crystal, space group, method, remark, formation energy [eV/atom], expt.
PdSe6I2, No. 2, r2SCAN+D3(BJ)-ATM, -, -0.2, -
Mn2IrAl, No. 216, GGA-PBEsol, doubtful, -0.4, -
Ca4GeTe3Se2, No. 1, r²SCAN, -, -1.6, -
Y2ScCu3, No. 123, HSE, doubtful: it includes the strain energy of another functional's geometry, -0.2, -
Ni2B (dinickel boride), No. 225, vdW-DF2, doubtful: it includes the strain energy of another functional's geometry, -0.1, "Ni2B (tetragonal, I4/mcm): formation enthalpy = -63.8 kJ/mol (298 K)"
TaTi3V4Si4, No. 107, PET-MAD-S 1.6 (machine-learned potential), -, -0.7, -
ordered Sn0.6Si0.2Ge0.2, No. 160, PET-OMAD-S (machine-learned potential), -, 0.1, -
ScTi3AsP, No. 38, MS-PBEl, doubtful: it includes the strain energy of another functional's geometry, -1.0, -
BaRu2O8, C2/m, r²SCAN, -, -1.3, -
Sn6S2SeTe3, No. 12, SevenNet-0 (machine-learned potential), -, -0.4, -
Sr2AlGeAs, No. 11, GGA-PBEsol, -, -0.7, -
Li2TlAsSe4, No. 121, r²SCAN, -, -0.7, -
TiTa, No. 123, PET-OMAD-S (machine-learned potential), -, 0.1, -
HfZr2CN2, No. 139, MS0, doubtful: it includes the strain energy of another functional's geometry, -1.6, -
Li2IrBr6, P-31m, vdW-DF2, -, -1.2, -
Sr2LaFeO6, No. 225, WC, not the ground state, -2.6, -
NiAl4, No. 139, r²SCAN, -, -0.3, -
MgZn5STe4Se, No. 6, SevenNet-l3i5+D3(BJ) (machine-learned potential), -, -0.6, -
Y2SSeH2, No. 164, optB88-vdW, doubtful: it includes the strain energy of another functional's geometry, -1.7, -
Rb2SrZn2Se2S2, No. 8, r²SCAN, -, -1.4, -
LiAl4InS4Se4, No. 111, SCAN+rVV10, doubtful: it includes the strain energy of another functional's geometry, -1.1, -
U3Ru2RhSn3, No. 174, LDA, doubtful: it includes the strain energy of another functional's geometry, -0.2, -
Ta4V4GaGe3, No. 10, r2SCAN+SOC, -, -0.3, -
Sc3TiCo16Au4, No. 215, SevenNet-0 (machine-learned potential), -, -0.2, -